FeLaSi (100) (P4/nmm) (6.1 Å film) was studied in DFT-r2SCAN (remark: doubtful), where its DOS within ~0.2 eV of E_F equals 1.109 states/eV per atom.

Within DFT-PBEsol, NbLiS3 (R3c) is found to have a hole conductivity effective mass (directional harmonic mean) of 0.758 m_e.

Within r2SCAN+D3(BJ)-ATM, AgLiBaGeSe4 (I-4) is found to have a polycrystalline shear wave velocity of 1.868 km/s and a θ_D from the mean sound velocity of 210.2 K.

An atomically thin sheet of Sb2Se2Te (R3m) (3 layers) was studied in PET-OMAD-S+D3(BJ) (machine-learned potential), where its cleavage energy equals 0.7 J m⁻².

Within DFT-PBEsol, In2GaAs3 (I-4m2) is found to have a unit cell dimension a of 4.204 Å, a c-axis length of 17.88 Å, a volumetric mass density of 5.507 g/cc, an average distance from each atom to its closest neighbor of 2.555 Å and a minimum interatomic distance of 2.493 Å.

Within WC, the (10-10) surface of CdS (P63mc) (7.3 Å film) is found to have a γ_surf of 0.5 J m⁻².

The Al(Sn) defect (site 2 of 2) in ordered TiSnS3.5Se0.5 (P3m1) (1 in 6) was studied in MACE-MPA-0+D3(BJ) (machine-learned potential), where its substitution energy equals -1.1 eV.

Within DFT-HSE06, lead selenide (I4/mmm) (under +1% of biaxial strain in the (001) plane) is found to have a calculated largest eigenvalue gap in the neighborhood of the Fermi level of 0.829 eV and a calculated electronic gap between occupied and empty levels of 0.829 eV. In the lab, unstrained PbSe (halite, Fm-3m) shows a band gap of 0.26 eV (298 K).

Sn3Mn6MgGe3 (P-6m2) was studied in DFT-r2SCAN (remark: doubtful), where its excess enthalpy over a mechanical mixture of P6/mmm MgMn6Sn6 and P6/mmm MgMn6Ge6 equals 60.88 meV atom⁻¹.

Within Stillinger-Weber (force field), Hg5CdSe3S3 (Pm) is found to have a volume per atom of 27 Å3/atom.

Within DFT-PBEsol, In3P2Sb (P3m1) is found to have a unit cell dimension a of 4.302 Å and a c-axis length of 10.60 Å.

Within DFT (LDA), Na6ZnSn2 (C2/m) is found to have a DOS within ~0.2 eV of E_F of 0.126 states/eV per atom.

Within DFT-r2SCAN, PdYGe (110) (F-43m) (6.8 Å film) (remark: doubtful: it includes the strain energy of another functional's geometry) is found to have a γ_surf of 1.2 J m⁻².

Within DFT-PBE, ordered AlP0.4As0.6 (Cm) is found to have a unit cell dimension a of 6.906 Å, a length of lattice vector b of 3.988 Å and a c-axis length of 16.44 Å.

Within DFT-PBEsol, Sn3Si5GeC9 (P31m) is found to have a bulk modulus K of 181 GPa.

Within HSE06@PBE, YRbS2 (11-20) (R-3m) (8.2 Å film) is found to have an electron affinity χ of 1.6 eV.